Simulation summary

TASK gives interstitial O near the a-Al₂O₃/a-SiO₂ interface (0.7 Å into the amorphous SiO2 from interface 2, bonded to 1 Al + 1 Si at charge +1, bonded to 1 Al + 1 Si at charge -2) (remark: one site in one model; one charge is only metastable; the defect moves or rebonds away from this site; the same calculation in HSE06 missed its lab check) a transition level above valence band of amorphous Al2O3 (+1/0) of -1.31 eV.